## (SF3)(BF4) (space group P213), element: S
the Bethe-Salpeter equation for an X-ray absorption spectrum (on r2SCAN's bands) results
S K-edge XANES first-peak cross section (BSE): 1.49 Mb